Computed values

r²SCAN+rVV10 gives ordered Ge$_{0.5}$Si$_{0.5}$S$_2$ (space group I$\bar{4}$, tetragonal) a D$_{calc}$ of 2.82 g cm⁻³, an energy relative to competing phases of -1 meV/atom and a cohesive energy of 4.09 eV atom⁻¹.
DFT (r2SCAN) gives GaZr$_6$N$_4$ (space group Cmcm, orthorhombic) (face: (0 0 1), rich: N) a γ_(001) (most stable termination, N-rich limit) of 1.80 J/m² and a Φ of the (001) surface (lowest-energy termination, N-rich limit) of 3.87 eV.
r²SCAN+rVV10 gives a (0001)-oriented Hf$_2$Se surface (space group P6$_3$/mmc, hexagonal) a surface energy γ of 1.52 J/m².
DFT (r2SCAN) predicts that LaZnTl (space group P6$_3$/mmc, hexagonal) has a D$_{calc}$ of 8.63 g cm⁻³, an energy relative to competing phases of 45 meV/atom, a cohesive energy of 2.95 eV atom⁻¹ and a DOS at the Fermi level of 0.31 per eV per atom.
the study of adsorption in HSE06 (starting from r²SCAN+rVV10's structures) predicts that a (100)-oriented Ag$_2$MgGeSe$_4$ surface (space group I$\bar{4}$, tetragonal) (slab: large) (remark: at this coverage) has a H adsorption energy (HSE06) of 0.73 eV.
r²SCAN+rVV10 predicts that delta-K$_3$AlF$_6$ has a cell volume per atom of 15.3 Å³ per atom.
r²SCAN+rVV10 gives a (100)-oriented Ba$_4$Bi$_2$O surface (space group I4mm, tetragonal) (atoms: as cut) a depth of the valence band maximum below the vacuum level in semilocal DFT of 3.34 eV and an electron affinity (semilocal DFT) of 2.48 eV.
r²SCAN+rVV10 predicts that Tb$_2$Au$_2$In (space group P4/mbm, tetragonal) has a cell volume per atom of 23.1 Å³ per atom.